Crystal & Symmetry & Case & Method & Workfunction [eV] \\
\hline
orthorhombic NiHfGe & Pnma & (101) facet, spin polarization neglected & DFT (r2SCAN) & 3.90 \\